DFT results

| crystal | symmetry | method | cell volume per atom [Å^3/atom] |
|---|---|---|---|
| BiGeS4Sb | No. 119 | LDA | 22.8 |